Formula  Case  Method  Remark  Result
bare Cu(111) slab  bis(ethylcyclopentadienyl)ruthenium adsorbed on a full inhibitor layer of benzotriazole (bound by benzotriazole → C6H4N3* + ½ H2; 4.7 per nm²), less one molecule per cell,, 1.48 nm² slab cell, gas phase at 10 Pa  transition-state theory on r2SCAN+rVV10  not checked against measurements; with estimated vibrations  log10 of the equilibrium fractional coverage by the intact molecule at 250 °C, ignoring reactions -8.6
SiOCH model surface of methylated a-SiO2 (2.8 Si-CH3/nm², 1.4 OH/nm²)  tris(dimethylamino)(methyl)silane adsorbed, 1.45 nm² slab cell, gas phase at 10 Pa  transition-state theory on rev-vdW-DF2//r2SCAN+rVV10  not checked against measurements; one patch of a glass that a learned potential made; the slab may have a lower form  log10 of the equilibrium fractional coverage by the intact molecule at 250 °C, ignoring reactions -7.2
NH2/NH-terminated amorphous Si3N4 (4.3 NH2/nm², 4.3 NH/nm²)  RuO4 adsorbed on a full inhibitor layer of 2,2,6,6-tetramethyl-3,5-heptanedione (enol) (bound by Hthd + NH2* → C11H19O2* + NH3; 1.7 per nm²), less one molecule per cell,, 1.16 nm² slab cell, gas phase at 10 Pa  transition-state theory on r2SCAN+rVV10  not checked against measurements; one patch of a glass that a learned potential made; the reference layer relaxed to a lower form; the slab has a lower form; with estimated vibrations  log10 of the equilibrium fractional coverage by the intact molecule at 250 °C, ignoring reactions -4.7
bare W(110) slab  HfCl4 adsorbed on a full inhibitor layer of butylamine (bound by BuNH2 → C4H10N* + ½ H2; 6.1 per nm²), 1.48 nm² slab cell, gas phase at 10 Pa  transition-state theory on rev-vdW-DF2//r2SCAN+rVV10  not checked against measurements; with estimated vibrations  log10 of the equilibrium fractional coverage by the intact molecule at 250 °C, ignoring reactions -10.6
bare Ru(0001) slab  dicarbonyl(cyclopentadienyl)(ethyl)ruthenium adsorbed on a full inhibitor layer of (dimethylamino)trimethylsilane (bound by SiMe3(NMe2) → SiC5H14N* + ½ H2; 1.9 per nm²), 1.57 nm² slab cell, gas phase at 10 Pa  transition-state theory on r2SCAN+rVV10  not checked against measurements; with estimated vibrations  log10 of the equilibrium fractional coverage by the intact molecule at 250 °C, ignoring reactions -9.3
a-HfO2 with an OH site density of 6.7 sites/nm²  H2O adsorbed on a full inhibitor layer of hexamethyldisilazane (bound by SiMe3(NHSiMe3) + H* → SiC3H9* + SiC3H11N; 2.5 per nm²), 1.19 nm² slab cell, gas phase at 10 Pa  transition-state theory on optB88-vdW//r2SCAN+rVV10  r2SCAN+rVV10 missed its lab check on layers' densities and losses; one patch of a glass that a learned potential made  log10 of the equilibrium fractional coverage by the intact molecule at 250 °C, ignoring reactions -3.7
a-Al2O3 with an OH site density of 7.2 sites/nm²  BCl3 adsorbed, 1.11 nm² slab cell, gas phase at 10 Pa  transition-state theory on rev-vdW-DF2//r2SCAN+rVV10  not checked against measurements; includes a surface proton's move; one patch of a glass that a learned potential made; the slab has a lower form  log10 of the equilibrium fractional coverage by the intact molecule at 250 °C, ignoring reactions 0.0
bare NiAl(110) slab  tetrakis(dimethylamido)hafnium adsorbed on a full inhibitor layer of aniline (bound by aniline → C6H6N* + ½ H2; 4.3 per nm²), less one molecule per cell,, 0.92 nm² slab cell, gas phase at 10 Pa  transition-state theory on rev-vdW-DF2//r2SCAN+rVV10  not checked against measurements; crowded by its periodic images; with estimated vibrations  log10 of the equilibrium fractional coverage by the intact molecule at 250 °C, ignoring reactions -9.1
TiN(111) surface with 1 ML of F at the lattice positions of the next N layer  Mo(CO)6 adsorbed, 0.93 nm² slab cell, gas phase at 10 Pa  transition-state theory on rev-vdW-DF2//r2SCAN+rVV10  not checked against measurements  log10 of the equilibrium fractional coverage by the intact molecule at 250 °C, ignoring reactions -10.7
bare Mo(110) slab  MoCl5 adsorbed on a full inhibitor layer of butylamine (bound by BuNH2 → C4H10N* + ½ H2; 5.9 per nm²), less one molecule per cell,, 1.54 nm² slab cell, gas phase at 10 Pa  transition-state theory on r2SCAN+rVV10  not checked against measurements; it binds more strongly between the inhibitors; the adsorbed precursor is ionized, so this holds only at about one per cell; with estimated vibrations  log10 of the equilibrium fractional coverage by the intact molecule at 400 °C, ignoring reactions 0.0
a-TiO2 with an OH site density of 4.1 sites/nm²  TiCl4 adsorbed on a full inhibitor layer of bis(dimethylamino)dimethylsilane (bound by SiMe2(NMe2)2 + H* → SiC4H12N* + C2H7N; 2.0 per nm²), 1.46 nm² slab cell, gas phase at 10 Pa  transition-state theory on optB88-vdW//r2SCAN+rVV10  not checked against measurements; one patch of a glass that a learned potential made; with estimated vibrations  log10 of the equilibrium fractional coverage by the intact molecule at 250 °C, ignoring reactions -5.9
a-Ta2O5 with an OH site density of 4.7 sites/nm²  tetrakis(dimethylamido)hafnium adsorbed on a full inhibitor layer of ethanol (bound by EtOH + OH* → C2H5O* + H2O; 4.7 per nm²), less one molecule per cell,, 1.27 nm² slab cell, gas phase at 10 Pa  transition-state theory on rev-vdW-DF2//r2SCAN+rVV10  not checked against measurements; one patch of a glass that a learned potential made; the slab has a lower form; with estimated vibrations  log10 of the equilibrium fractional coverage by the intact molecule at 250 °C, ignoring reactions -7.2
hydroxylated m-ZrO2(-111), bridging OH coverage 4.5 nm⁻²  bis(dimethylamino)dimethylsilane adsorbed, 1.33 nm² slab cell, gas phase at 10 Pa  transition-state theory on optB88-vdW//r2SCAN+rVV10  not checked against measurements; includes a rearrangement of the surface  log10 of the equilibrium fractional coverage by the intact molecule at 250 °C, ignoring reactions -3.0
amorphous WO3 with 4.1 OH per nm² (a model of tungsten's native oxide)  pyridine adsorbed, 1.46 nm² cell, gas at 10 Pa  transition-state theory on ωB97M-V//r2SCAN+rVV10  not checked against measurements; one patch of a glass that a learned potential made  log10 of the equilibrium fractional coverage by the intact molecule at 250 °C, ignoring reactions -3.0